Relaxed structures from a DFT study of CH3 adsorbed on Si-terminated CoSi2(111) precovered with 3.4 acac per nm²

They can include metastable forms and reference structures, such as a clean host or a free molecule. Learned potentials proposed many of the starting structures, and made any amorphous part.

A slab (C26Co48H38O10Si96), relaxed in rev-vdW-DF2 with the first 72 atoms held:
218
Lattice="13.1029 0 0 -6.5515 11.3475 0 0 0 30" pbc="T T F"
Si 4.368 0 6
Si 10.919 0 6
Si 1.092 1.891 6
Si 7.643 1.891 6
Si -2.184 3.783 6
Si 4.368 3.783 6
Si 1.092 5.674 6
Si 7.643 5.674 6
Si -2.184 7.565 6
Si 4.368 7.565 6
Si -5.46 9.456 6
Si 1.092 9.456 6
Co 2.184 0 6.772
Co 8.735 0 6.772
Co -1.092 1.891 6.772
Co 5.46 1.891 6.772
Co 2.184 3.783 6.772
Co 8.735 3.783 6.772
Co -1.092 5.674 6.772
Co 5.459 5.674 6.772
Co -4.368 7.565 6.772
Co 2.184 7.565 6.772
Co -1.092 9.456 6.772
Co 5.459 9.456 6.772
Si 0 0 7.544
Si 6.551 0 7.544
Si 3.276 1.891 7.544
Si 9.827 1.891 7.544
Si 0 3.783 7.544
Si 6.551 3.783 7.544
Si -3.276 5.674 7.544
Si 3.276 5.674 7.544
Si 0 7.565 7.544
Si 6.551 7.565 7.544
Si -3.276 9.456 7.544
Si 3.276 9.456 7.544
Si 2.184 0 9.088
Si 8.735 0 9.088
Si -1.092 1.891 9.088
Si 5.46 1.891 9.088
Si 2.184 3.783 9.088
Si 8.735 3.783 9.088
Si -1.092 5.674 9.088
Si 5.459 5.674 9.088
Si -4.368 7.565 9.088
Si 2.184 7.565 9.088
Si -1.092 9.456 9.088
Si 5.459 9.456 9.088
Co 0 0 9.861
Co 6.551 0 9.861
Co 3.276 1.891 9.861
Co 9.827 1.891 9.861
Co 0 3.783 9.861
Co 6.551 3.783 9.861
Co -3.276 5.674 9.861
Co 3.276 5.674 9.861
Co 0 7.565 9.861
Co 6.551 7.565 9.861
Co -3.276 9.456 9.861
Co 3.276 9.456 9.861
Si 4.368 0 10.633
Si 10.919 0 10.633
Si 1.092 1.891 10.633
Si 7.643 1.891 10.633
Si -2.184 3.783 10.633
Si 4.368 3.783 10.633
Si 1.092 5.674 10.633
Si 7.643 5.674 10.633
Si -2.184 7.565 10.633
Si 4.368 7.565 10.633
Si -5.46 9.456 10.633
Si 1.092 9.456 10.633
Si 3.27 1.883 12.121
Si 9.851 1.872 12.136
Si 0.011 3.765 12.141
Si 6.561 3.776 12.128
Si -3.264 5.651 12.141
Si 3.279 5.659 12.139
Si 0.012 7.544 12.148
Si 6.553 7.536 12.142
Si -3.272 9.428 12.132
Si 3.287 9.431 12.142
Si 0.016 11.324 12.131
Si 6.551 11.33 12.134
Co 1.104 1.869 13.024
Co 7.674 1.863 12.995
Co -2.165 3.753 13.037
Co 4.37 3.762 13.004
Co 7.66 5.644 13.035
Co 1.102 5.657 13.042
Co -2.167 7.535 13.011
Co 4.38 7.536 13.041
Co 1.107 9.43 13.016
Co 7.65 9.416 13.01
Co -2.171 11.311 12.977
Co 4.384 11.314 13.027
Si 5.469 1.877 13.448
Si 8.749 3.771 13.535
Si -4.358 7.558 13.543
Si -1.094 9.455 13.539
Si -4.365 11.328 13.483
Si 2.192 11.342 13.54
Si -1.083 1.877 13.556
Si 2.185 3.78 13.552
Si -1.09 5.661 13.561
Si 5.463 5.658 13.552
Si 2.196 7.564 13.567
Si 5.46 9.442 13.556
Si 3.949 0.716 15.201
Si 7.211 2.597 15.201
Si -2.574 8.26 15.245
Si 7.238 10.139 15.244
Si 0.68 10.162 15.233
Si 10.502 0.676 15.263
Si 0.686 2.615 15.274
Si 3.937 4.488 15.273
Si 10.519 4.458 15.272
Si 0.686 6.385 15.253
Si 7.268 6.381 15.264
Si 3.969 8.245 15.3
Co 1.758 0.724 15.543
Co 5.019 2.612 15.478
Co 8.297 0.732 15.655
Co 11.585 2.575 15.674
Co 1.75 4.526 15.674
Co 8.311 4.49 15.654
Co -1.497 6.379 15.7
Co 5.082 6.371 15.679
Co -4.742 8.288 15.672
Co 1.768 8.286 15.707
Co 5.041 10.149 15.685
Co -1.507 10.19 15.671
Si -0.34 0.68 16.526
Si 6.103 0.777 16.51
Si 6.126 4.444 16.512
Si -0.419 8.284 16.51
Si -3.696 10.278 16.525
Si 2.868 2.592 16.561
Si 9.344 2.623 16.582
Si -0.454 4.452 16.595
Si 9.435 6.303 16.574
Si 2.917 6.397 16.58
Si 6.207 8.227 16.571
Si 2.775 10.216 16.597
H 10.78 1.069 17.777
H 0.802 6.257 17.942
H -4.179 8.315 17.86
H 4.775 9.697 17.853
O 5.912 3.831 18.143
O 5.973 1.057 18.197
O -0.081 0.462 18.298
O -3.672 10.59 18.299
O 9.162 2.717 18.377
O -0.666 4.304 18.417
O -3.396 6.131 18.353
O 3.226 6.457 18.383
O 6.442 8.071 18.358
O 2.496 10.155 18.39
C 2.908 2.505 18.457
C 10.94 1.308 18.828
H 3.393 1.574 18.779
H 1.873 2.512 18.833
H 3.471 3.362 18.85
C 1.07 5.775 18.883
C -3.691 8.364 18.855
C 4.598 9.341 18.889
C 12.187 0.851 19.242
C -3.191 7.134 19.202
C 9.992 2.211 19.274
C 6.413 3.736 19.339
C 0.186 4.779 19.292
C 2.394 5.96 19.269
C 5.657 8.55 19.307
C 3.3 9.569 19.27
C -3.578 9.691 19.254
H 8.069 5.025 19.416
C 6.203 1.247 19.459
H 6.525 5.846 19.578
C 7.072 4.947 19.89
H 0.817 10.906 19.901
C 6.364 2.515 20.029
H -1.24 6.853 19.996
H -0.909 10.601 19.998
C -0.135 11.342 20.245
C -2.288 6.824 20.348
H 1.713 8.596 20.324
C 2.654 9.129 20.544
C -0.372 0.69 20.622
H 9.864 3.839 20.648
C 0.162 4.146 20.646
H 3.079 4.453 20.64
C 3.012 5.552 20.571
H 4.032 5.949 20.622
C -3.486 10.232 20.646
H -3.157 11.28 20.631
H 0.594 1.208 20.722
C 9.806 2.739 20.656
H -2.478 5.809 20.725
C 6.045 8.201 20.71
H 0.995 3.431 20.753
H -0.775 3.596 20.774
H 7.143 8.16 20.787
H 6.377 10.965 20.782
H 8.797 2.475 21.008
H 7.194 4.911 20.982
H 5.671 7.205 21
H 6.616 2.539 21.09
H 3.319 8.475 21.121
H -4.48 10.194 21.125
H -2.401 7.543 21.17
H 2.4 10.002 21.169
H 6.45 0.167 21.33
H -2.803 9.64 21.271
H 12.039 1.033 21.399
H 10.539 2.336 21.362
H 0.264 4.896 21.444
H 2.43 5.908 21.433
H 5.645 8.93 21.427

A slab (C26Co48H38O10Si96), relaxed in rev-vdW-DF2 with the first 72 atoms held:
218
Lattice="13.1029 0 0 -6.5515 11.3475 0 0 0 30" pbc="T T F"
Si 4.368 0 6
Si 10.919 0 6
Si 1.092 1.891 6
Si 7.643 1.891 6
Si -2.184 3.783 6
Si 4.368 3.783 6
Si 1.092 5.674 6
Si 7.643 5.674 6
Si -2.184 7.565 6
Si 4.368 7.565 6
Si -5.46 9.456 6
Si 1.092 9.456 6
Co 2.184 0 6.772
Co 8.735 0 6.772
Co -1.092 1.891 6.772
Co 5.46 1.891 6.772
Co 2.184 3.783 6.772
Co 8.735 3.783 6.772
Co -1.092 5.674 6.772
Co 5.459 5.674 6.772
Co -4.368 7.565 6.772
Co 2.184 7.565 6.772
Co -1.092 9.456 6.772
Co 5.459 9.456 6.772
Si 0 0 7.544
Si 6.551 0 7.544
Si 3.276 1.891 7.544
Si 9.827 1.891 7.544
Si 0 3.783 7.544
Si 6.551 3.783 7.544
Si -3.276 5.674 7.544
Si 3.276 5.674 7.544
Si 0 7.565 7.544
Si 6.551 7.565 7.544
Si -3.276 9.456 7.544
Si 3.276 9.456 7.544
Si 2.184 0 9.088
Si 8.735 0 9.088
Si -1.092 1.891 9.088
Si 5.46 1.891 9.088
Si 2.184 3.783 9.088
Si 8.735 3.783 9.088
Si -1.092 5.674 9.088
Si 5.459 5.674 9.088
Si -4.368 7.565 9.088
Si 2.184 7.565 9.088
Si -1.092 9.456 9.088
Si 5.459 9.456 9.088
Co 0 0 9.861
Co 6.551 0 9.861
Co 3.276 1.891 9.861
Co 9.827 1.891 9.861
Co 0 3.783 9.861
Co 6.551 3.783 9.861
Co -3.276 5.674 9.861
Co 3.276 5.674 9.861
Co 0 7.565 9.861
Co 6.551 7.565 9.861
Co -3.276 9.456 9.861
Co 3.276 9.456 9.861
Si 4.368 0 10.633
Si 10.919 0 10.633
Si 1.092 1.891 10.633
Si 7.643 1.891 10.633
Si -2.184 3.783 10.633
Si 4.368 3.783 10.633
Si 1.092 5.674 10.633
Si 7.643 5.674 10.633
Si -2.184 7.565 10.633
Si 4.368 7.565 10.633
Si -5.46 9.456 10.633
Si 1.092 9.456 10.633
Si 3.273 1.884 12.125
Si 9.85 1.869 12.133
Si 0.016 3.763 12.14
Si 6.551 3.776 12.128
Si 3.283 5.659 12.144
Si 9.834 5.651 12.135
Si 0.017 7.543 12.145
Si 6.551 7.536 12.145
Si -3.272 9.433 12.13
Si 3.293 9.43 12.143
Si 0.014 11.326 12.128
Si 6.557 11.328 12.136
Co 1.108 1.869 13.03
Co 7.667 1.861 12.994
Co -2.162 3.751 13.023
Co 4.369 3.766 13.021
Co 7.651 5.64 13.035
Co 1.105 5.657 13.04
Co -2.168 7.533 13.001
Co 4.383 7.537 13.044
Co 1.114 9.428 13.006
Co 7.653 9.417 13.018
Co -2.17 11.315 12.989
Co 4.391 11.312 13.021
Si 5.463 1.878 13.466
Si 8.751 3.766 13.51
Si -1.089 5.661 13.546
Si -4.361 7.553 13.534
Si -1.085 9.454 13.519
Si -4.364 11.329 13.498
Si 2.198 11.341 13.529
Si -1.082 1.878 13.553
Si 2.182 3.782 13.564
Si 5.456 5.662 13.579
Si 2.201 7.564 13.571
Si 5.462 9.442 13.563
Si 3.941 0.707 15.225
Si 7.212 2.593 15.184
Si 0.681 6.389 15.243
Si -2.581 8.277 15.201
Si 0.693 10.166 15.224
Si 10.511 0.67 15.258
Si 0.681 2.61 15.281
Si 3.925 4.482 15.291
Si 10.517 4.467 15.253
Si 7.267 6.392 15.257
Si 3.981 8.232 15.318
Si 7.237 10.139 15.258
Co 5.015 2.6 15.514
Co 1.755 0.721 15.569
Co 8.307 0.732 15.635
Co 8.315 4.495 15.606
Co -1.494 10.192 15.638
Co 11.576 2.58 15.667
Co 1.735 4.528 15.688
Co -1.512 6.398 15.671
Co 5.086 6.356 15.745
Co -4.739 8.292 15.662
Co 1.774 8.286 15.71
Co 5.047 10.145 15.691
Si -0.347 0.682 16.546
Si 6.12 0.776 16.527
Si 6.159 4.442 16.486
Si -0.419 8.291 16.47
Si -3.683 10.256 16.536
Si 2.855 2.595 16.584
Si 9.328 2.634 16.564
Si -0.482 4.469 16.575
Si 9.424 6.316 16.566
Si 2.9 6.394 16.627
Si 6.242 8.228 16.609
Si 2.78 10.218 16.599
H -2.931 8.305 17.739
H 10.785 1.158 17.761
H 4.775 9.662 17.846
H 0.7 6.286 17.88
O 6.252 3.603 18.009
O -0.106 0.522 18.329
O 6.119 0.79 18.252
O -3.599 10.53 18.313
O 9.091 2.708 18.352
O -0.819 4.398 18.374
O 9.524 6.07 18.371
O 6.496 8.116 18.405
O 2.508 10.173 18.392
C 2.84 2.552 18.486
O 3.105 6.481 18.455
C 10.903 1.359 18.825
H 1.792 2.601 18.826
C -3.172 8.313 18.8
H 3.29 1.62 18.859
H 3.397 3.412 18.885
C 0.899 5.874 18.868
C 4.606 9.342 18.891
C -3.487 9.595 19.235
C 12.15 0.933 19.256
C 9.887 2.195 19.267
C 6.126 3.642 19.294
C -0.036 4.925 19.283
C 2.198 6.06 19.315
C -3.43 7.027 19.263
C 5.668 8.572 19.333
C 3.32 9.629 19.287
C 6.092 1.137 19.505
H 5.263 5.573 19.456
H 7.008 5.531 19.643
C 6.084 4.993 19.913
C 6.055 2.442 20.014
H -1.134 10.552 20.126
H 0.589 10.834 20.31
C -0.395 11.309 20.431
H 1.759 8.766 20.468
C -0.41 0.86 20.643
C 2.702 9.32 20.611
C -3.807 10.063 20.619
H 0.603 1.291 20.679
C 9.56 2.607 20.663
H -1.123 3.802 20.722
C -0.19 4.373 20.665
H 3.059 4.665 20.705
C 2.712 5.714 20.678
C -3.527 6.588 20.689
C 5.997 8.193 20.744
H -3.564 11.132 20.699
H 9.627 3.702 20.76
H 8.721 5.912 20.84
H 7.056 7.919 20.822
H -4.887 9.962 20.814
H 8.511 2.338 20.869
H 0.643 3.691 20.909
H -2.615 6.023 20.95
H 3.574 6.349 20.916
H 6.234 11.146 20.926
H 5.968 4.959 21.005
H 5.98 2.527 21.1
H 5.411 7.318 21.071
H 2.461 10.256 21.143
H 3.379 8.733 21.243
H 12.052 1.357 21.379
H 10.205 2.127 21.408
H -0.197 5.17 21.423
H -3.604 7.437 21.377
H 5.774 9.013 21.442
H -3.258 9.507 21.39
H 6.006 0.24 21.483
H 1.947 5.845 21.452

A slab (C26Co48H38O10Si96), relaxed in rev-vdW-DF2 with the first 72 atoms held:
218
Lattice="13.1029 0 0 -6.5515 11.3475 0 0 0 30" pbc="T T F"
Si 4.368 0 6
Si 10.919 0 6
Si 1.092 1.891 6
Si 7.643 1.891 6
Si -2.184 3.783 6
Si 4.368 3.783 6
Si 1.092 5.674 6
Si 7.643 5.674 6
Si -2.184 7.565 6
Si 4.368 7.565 6
Si -5.46 9.456 6
Si 1.092 9.456 6
Co 2.184 0 6.772
Co 8.735 0 6.772
Co -1.092 1.891 6.772
Co 5.46 1.891 6.772
Co 2.184 3.783 6.772
Co 8.735 3.783 6.772
Co -1.092 5.674 6.772
Co 5.459 5.674 6.772
Co -4.368 7.565 6.772
Co 2.184 7.565 6.772
Co -1.092 9.456 6.772
Co 5.459 9.456 6.772
Si 0 0 7.544
Si 6.551 0 7.544
Si 3.276 1.891 7.544
Si 9.827 1.891 7.544
Si 0 3.783 7.544
Si 6.551 3.783 7.544
Si -3.276 5.674 7.544
Si 3.276 5.674 7.544
Si 0 7.565 7.544
Si 6.551 7.565 7.544
Si -3.276 9.456 7.544
Si 3.276 9.456 7.544
Si 2.184 0 9.088
Si 8.735 0 9.088
Si -1.092 1.891 9.088
Si 5.46 1.891 9.088
Si 2.184 3.783 9.088
Si 8.735 3.783 9.088
Si -1.092 5.674 9.088
Si 5.459 5.674 9.088
Si -4.368 7.565 9.088
Si 2.184 7.565 9.088
Si -1.092 9.456 9.088
Si 5.459 9.456 9.088
Co 0 0 9.861
Co 6.551 0 9.861
Co 3.276 1.891 9.861
Co 9.827 1.891 9.861
Co 0 3.783 9.861
Co 6.551 3.783 9.861
Co -3.276 5.674 9.861
Co 3.276 5.674 9.861
Co 0 7.565 9.861
Co 6.551 7.565 9.861
Co -3.276 9.456 9.861
Co 3.276 9.456 9.861
Si 4.368 0 10.633
Si 10.919 0 10.633
Si 1.092 1.891 10.633
Si 7.643 1.891 10.633
Si -2.184 3.783 10.633
Si 4.368 3.783 10.633
Si 1.092 5.674 10.633
Si 7.643 5.674 10.633
Si -2.184 7.565 10.633
Si 4.368 7.565 10.633
Si -5.46 9.456 10.633
Si 1.092 9.456 10.633
Si 3.27 1.883 12.121
Si 9.85 1.871 12.136
Si 0.011 3.765 12.141
Si 6.56 3.776 12.128
Si 3.279 5.658 12.139
Si 9.839 5.651 12.141
Si 0.012 7.544 12.148
Si 6.552 7.536 12.142
Si -3.272 9.428 12.132
Si 3.287 9.431 12.142
Si 0.016 11.323 12.131
Si 6.551 11.329 12.134
Co 1.104 1.868 13.024
Co 7.674 1.863 12.994
Co -2.166 3.753 13.037
Co 4.369 3.762 13.005
Co 7.659 5.643 13.035
Co 1.102 5.656 13.042
Co -2.167 7.534 13.011
Co 4.379 7.535 13.041
Co 1.107 9.43 13.015
Co 7.65 9.416 13.01
Co -2.171 11.31 12.977
Co 4.384 11.313 13.027
Si 5.469 1.876 13.447
Si 8.748 3.77 13.535
Si -4.358 7.557 13.542
Si -1.094 9.454 13.539
Si -4.365 11.327 13.482
Si 2.191 11.342 13.54
Si -1.084 1.876 13.555
Si 2.184 3.78 13.552
Si -1.09 5.66 13.561
Si 5.462 5.657 13.552
Si 2.195 7.564 13.567
Si 5.46 9.442 13.556
Si 3.948 0.715 15.201
Si 7.211 2.596 15.201
Si -2.575 8.259 15.244
Si 7.238 10.138 15.244
Si 0.68 10.161 15.233
Si 10.501 0.675 15.263
Si 0.686 2.614 15.274
Si 3.936 4.488 15.274
Si 10.518 4.457 15.272
Si 0.685 6.385 15.254
Si 7.267 6.38 15.264
Si 3.968 8.244 15.3
Co 1.757 0.723 15.543
Co 5.018 2.612 15.477
Co 8.297 0.731 15.656
Co 11.584 2.574 15.674
Co 1.749 4.525 15.674
Co 8.31 4.489 15.655
Co -1.498 6.379 15.699
Co 5.081 6.37 15.681
Co -4.742 8.287 15.671
Co 1.768 8.285 15.708
Co 5.041 10.147 15.685
Co -1.508 10.189 15.67
Si -0.34 0.679 16.525
Si 6.102 0.775 16.509
Si 6.125 4.442 16.514
Si -0.42 8.284 16.509
Si -3.696 10.277 16.525
Si 2.867 2.591 16.561
Si 9.343 2.622 16.584
Si -0.455 4.452 16.593
Si 9.434 6.301 16.573
Si 2.916 6.396 16.582
Si 6.207 8.226 16.571
Si 2.775 10.215 16.598
H 10.785 1.076 17.773
H 0.795 6.257 17.941
H -4.172 8.314 17.856
H 4.774 9.691 17.851
O 5.912 3.829 18.145
O 5.968 1.059 18.195
O -0.08 0.461 18.297
O -3.67 10.587 18.3
O 9.161 2.713 18.38
O -0.671 4.304 18.415
O -3.4 6.127 18.352
O 3.219 6.459 18.386
O 6.444 8.07 18.357
O 2.498 10.155 18.391
C 2.905 2.506 18.457
C 10.942 1.307 18.827
H 3.387 1.573 18.782
H 1.87 2.516 18.833
H 3.47 3.362 18.85
C 1.062 5.778 18.883
C -3.688 8.36 18.853
C 4.6 9.339 18.889
C 12.187 0.846 19.242
C -3.198 7.128 19.204
C 9.989 2.205 19.275
C 6.409 3.733 19.342
C 0.179 4.78 19.291
C 2.384 5.966 19.272
C 5.66 8.55 19.308
C 3.303 9.571 19.273
C -3.576 9.687 19.254
H 8.061 5.026 19.424
C 6.199 1.243 19.457
H 6.514 5.842 19.587
C 7.064 4.944 19.897
H 0.813 10.901 19.89
C 6.36 2.51 20.029
H -1.256 6.848 20.021
H -0.912 10.596 19.989
C -0.137 11.336 20.238
H 1.72 8.603 20.336
C -2.308 6.811 20.36
C -0.373 0.682 20.621
C 0.153 4.146 20.645
H 3.134 4.471 20.619
C 3 5.565 20.577
C 2.659 9.14 20.55
C -3.481 10.226 20.647
H -3.163 11.277 20.631
H 0.579 1.224 20.732
C 9.798 2.72 20.662
H 9.836 3.821 20.662
H -2.499 5.792 20.724
H 3.994 6.02 20.658
C 6.051 8.204 20.71
H 1.006 3.457 20.765
H -0.77 3.568 20.758
H 7.149 8.165 20.785
H 6.404 10.961 20.767
H 8.795 2.435 21.015
H 7.184 4.905 20.989
H 5.681 7.207 21.002
H 6.61 2.533 21.091
H 3.325 8.493 21.132
H -4.471 10.177 21.133
H -2.435 7.523 21.185
H 2.403 10.018 21.168
H 6.449 0.157 21.323
H -2.788 9.639 21.266
H 12.027 0.997 21.4
H 10.541 2.325 21.363
H 0.22 4.898 21.444
H 2.382 5.864 21.436
H 5.651 8.933 21.426

A slab (C26Co48H38O10Si96), relaxed in rev-vdW-DF2 with the first 72 atoms held:
218
Lattice="13.1029 0 0 -6.5515 11.3475 0 0 0 30" pbc="T T F"
Si 4.368 0 6
Si 10.919 0 6
Si 1.092 1.891 6
Si 7.643 1.891 6
Si -2.184 3.783 6
Si 4.368 3.783 6
Si 1.092 5.674 6
Si 7.643 5.674 6
Si -2.184 7.565 6
Si 4.368 7.565 6
Si -5.46 9.456 6
Si 1.092 9.456 6
Co 2.184 0 6.772
Co 8.735 0 6.772
Co -1.092 1.891 6.772
Co 5.46 1.891 6.772
Co 2.184 3.783 6.772
Co 8.735 3.783 6.772
Co -1.092 5.674 6.772
Co 5.459 5.674 6.772
Co -4.368 7.565 6.772
Co 2.184 7.565 6.772
Co -1.092 9.456 6.772
Co 5.459 9.456 6.772
Si 0 0 7.544
Si 6.551 0 7.544
Si 3.276 1.891 7.544
Si 9.827 1.891 7.544
Si 0 3.783 7.544
Si 6.551 3.783 7.544
Si -3.276 5.674 7.544
Si 3.276 5.674 7.544
Si 0 7.565 7.544
Si 6.551 7.565 7.544
Si -3.276 9.456 7.544
Si 3.276 9.456 7.544
Si 2.184 0 9.088
Si 8.735 0 9.088
Si -1.092 1.891 9.088
Si 5.46 1.891 9.088
Si 2.184 3.783 9.088
Si 8.735 3.783 9.088
Si -1.092 5.674 9.088
Si 5.459 5.674 9.088
Si -4.368 7.565 9.088
Si 2.184 7.565 9.088
Si -1.092 9.456 9.088
Si 5.459 9.456 9.088
Co 0 0 9.861
Co 6.551 0 9.861
Co 3.276 1.891 9.861
Co 9.827 1.891 9.861
Co 0 3.783 9.861
Co 6.551 3.783 9.861
Co -3.276 5.674 9.861
Co 3.276 5.674 9.861
Co 0 7.565 9.861
Co 6.551 7.565 9.861
Co -3.276 9.456 9.861
Co 3.276 9.456 9.861
Si 4.368 0 10.633
Si 10.919 0 10.633
Si 1.092 1.891 10.633
Si 7.643 1.891 10.633
Si -2.184 3.783 10.633
Si 4.368 3.783 10.633
Si 1.092 5.674 10.633
Si 7.643 5.674 10.633
Si -2.184 7.565 10.633
Si 4.368 7.565 10.633
Si -5.46 9.456 10.633
Si 1.092 9.456 10.633
Si 3.272 1.884 12.126
Si 9.849 1.869 12.133
Si 0.016 3.763 12.14
Si 6.549 3.776 12.128
Si 3.283 5.658 12.145
Si 9.833 5.651 12.135
Si 0.015 7.544 12.144
Si 6.55 7.536 12.145
Si -3.273 9.433 12.13
Si 3.292 9.43 12.142
Si 0.012 11.326 12.128
Si 6.557 11.328 12.136
Co 1.107 1.869 13.03
Co 7.665 1.861 12.994
Co -2.163 3.751 13.021
Co 4.367 3.766 13.024
Co 7.65 5.641 13.036
Co 1.104 5.657 13.039
Co -2.17 7.533 13.002
Co 4.381 7.537 13.043
Co 1.112 9.428 13.006
Co 7.652 9.418 13.018
Co -2.171 11.315 12.99
Co 4.39 11.312 13.02
Si 5.461 1.878 13.469
Si 8.75 3.767 13.508
Si -1.09 5.661 13.544
Si 8.74 7.553 13.535
Si -1.086 9.454 13.519
Si -4.365 11.33 13.499
Si 2.197 11.341 13.527
Si -1.083 1.878 13.553
Si 2.181 3.782 13.564
Si 5.455 5.663 13.581
Si 2.2 7.564 13.57
Si 5.461 9.442 13.563
Si 3.938 0.707 15.227
Si 7.21 2.595 15.184
Si 0.679 6.39 15.241
Si -2.584 8.28 15.202
Si 0.69 10.169 15.223
Si 10.509 0.672 15.257
Si 0.679 2.61 15.281
Si 3.922 4.482 15.293
Si 10.515 4.469 15.251
Si 7.263 6.393 15.257
Si 3.979 8.233 15.318
Si 7.235 10.141 15.259
Co 5.012 2.6 15.52
Co 1.752 0.721 15.57
Co 8.305 0.734 15.63
Co 8.313 4.497 15.602
Co -1.496 10.193 15.639
Co 11.574 2.582 15.665
Co 1.732 4.529 15.688
Co -1.514 6.4 15.668
Co 5.083 6.356 15.748
Co -4.743 8.293 15.664
Co 1.772 8.288 15.707
Co 5.044 10.146 15.69
Si -0.351 0.683 16.547
Si 6.12 0.777 16.529
Si 6.159 4.443 16.488
Si -0.42 8.292 16.467
Si -3.686 10.254 16.537
Si 2.85 2.595 16.586
Si 9.325 2.637 16.56
Si -0.486 4.47 16.573
Si 9.422 6.319 16.563
Si 2.896 6.396 16.628
Si 6.239 8.229 16.612
Si 2.777 10.22 16.595
H 10.777 1.163 17.758
H -2.91 8.304 17.75
H 4.766 9.663 17.845
H 0.688 6.287 17.872
O 6.264 3.603 18.01
O -0.113 0.529 18.333
O 6.141 0.778 18.254
O 9.082 2.71 18.347
O -3.609 10.527 18.313
O -0.831 4.402 18.371
O 9.517 6.067 18.366
O 6.485 8.118 18.412
O 2.499 10.18 18.385
C 2.82 2.556 18.489
O 3.09 6.488 18.458
C 10.893 1.363 18.823
H 1.769 2.607 18.817
C -3.182 8.309 18.804
H 3.264 1.623 18.868
H 3.375 3.415 18.893
C 0.882 5.884 18.864
C 4.594 9.346 18.891
C -3.513 9.589 19.234
C 12.14 0.942 19.256
C 9.873 2.194 19.264
C 6.101 3.639 19.292
C -0.054 4.936 19.281
C 2.179 6.073 19.316
C -3.449 7.022 19.262
C 5.653 8.573 19.336
C 3.309 9.641 19.285
H 5.212 5.559 19.441
C 6.063 1.131 19.503
H 6.953 5.539 19.66
C 6.031 4.988 19.912
C 6.013 2.438 20.009
H -1.188 10.547 20.098
H 0.523 10.833 20.376
C -0.467 11.307 20.438
H 1.745 8.795 20.473
C -0.425 0.882 20.646
C 2.687 9.35 20.611
C -3.869 10.054 20.61
H 0.597 1.29 20.676
C 9.535 2.596 20.661
H -1.151 3.825 20.721
C -0.216 4.393 20.666
H 3.03 4.687 20.721
C 2.684 5.736 20.685
C -3.568 6.58 20.684
C 5.971 8.188 20.748
H -3.607 11.118 20.706
H 8.476 2.356 20.846
H 9.633 3.688 20.776
H 8.698 5.879 20.814
H 7.027 7.9 20.831
H -4.958 9.977 20.763
H 0.613 3.711 20.918
H 3.543 6.373 20.924
H 5.895 4.95 21.001
H -2.646 6.044 20.969
H 6.193 11.172 20.953
H 5.903 2.523 21.091
H 5.372 7.322 21.071
H 2.446 10.295 21.128
H 3.361 8.773 21.254
H 12.047 1.409 21.369
H 10.154 2.087 21.409
H -0.226 5.196 21.418
H -3.687 7.426 21.371
H 5.757 9.01 21.446
H -3.36 9.483 21.396
H 5.878 0.243 21.479
H 1.913 5.872 21.452
